Calculated properties

Calculations on HfTa3Si4 (Pmmm) with PBEsol yield a longest distance from Hf to its first shell of neighbours of 3.001 Å. With r²SCAN, we obtain for HfTiO4 (Pc) (+0.75% uniaxial strain along [001]) a longest distance from Hf to its first shell of neighbours of 2.383 Å and a mean transverse strain of -0.190 %. Calculations on HfZrO4 (HZO) (Pmmn) with PBEsol yield a longest distance from Hf to its first shell of neighbours of 2.062 Å. Calculations on HfMo2N3 (C2/m) (+1.6% uniaxial strain along [010]) with r²SCAN yield a longest distance from Hf to its first shell of neighbours of 2.281 Å and a mean transverse strain of -0.375 %. With r²SCAN, we obtain for CaPbHf2O6 (Amm2) (pressurized to 5 GPa) a longest distance from Hf to its first shell of neighbours of 2.135 Å and a change in volume of -3.290 %. Calculations on HfZrTi2O8 (C222) (-3% uniaxial strain along [010]) with r²SCAN yield a longest distance from Hf to its first shell of neighbours of 2.120 Å and a mean transverse strain of 0.910 %. Calculations on HfGeSiN4 (Cm) (-1.2% (001) biaxial strain) with PBE yield a longest distance from Hf to its first shell of neighbours of 2.232 Å and a strain normal to the (001) plane of 0.906 %. With PBE, we obtain for HfZr2VN4 (Pmm2) (uniaxially strained by +2.4% along [010]) a longest distance from Hf to its first shell of neighbours of 2.312 Å and a mean transverse strain of -0.363 %. With LDA, we obtain for Hf5Nb3 (Pm) (pressurized to 5 GPa) a longest distance from Hf to its first shell of neighbours of 3.105 Å and a change in volume of -3.491 %. Calculations on HfCl4 (P2/c) (-2% uniaxial strain along [001]) with PBE+D3(BJ) yield a longest distance from Hf to its first shell of neighbours of 2.652 Å and a mean transverse strain of 0.625 %. Calculations on HfZrGe2O8 (C2/m) (uniaxially strained by +1% along [010]) with PBE yield a longest distance from Hf to its first shell of neighbours of 2.111 Å and a mean transverse strain of -0.321 %. With PBE, we obtain for HfZr3O8 (C222) (+2.25% biaxial strain in the (001) plane) a longest distance from Hf to its first shell of neighbours of 2.172 Å and a strain normal to the (001) plane of -2.816 %.